Calculated properties

γ-InSe (R3m) with 6.25 % of the In atoms substituted by Cd, i.e. 1.1×10²¹ Cd per cm³, bulk layered crystal, periodic array of neutral dopants, site beside 3 Se and 1 In (in its layer's lower half, along z), at the undoped r2SCAN+rVV10 lattice, a competing form, moved to the site beside 3 Se and 1 In (in its layer's upper half, along z), site symmetry 3m
functional: r2SCAN+rVV10
remark: not checked against measurements
energy relative to the preferred form with site symmetry 3m: 0.01 eV
mean nearest-neighbor distance of Cd: 2.669 Å
shortest nearest-neighbor distance of Cd: 2.637 Å
longest nearest-neighbor distance of Cd: 2.765 Å
displacement of Cd from the lattice site: 0.04 Å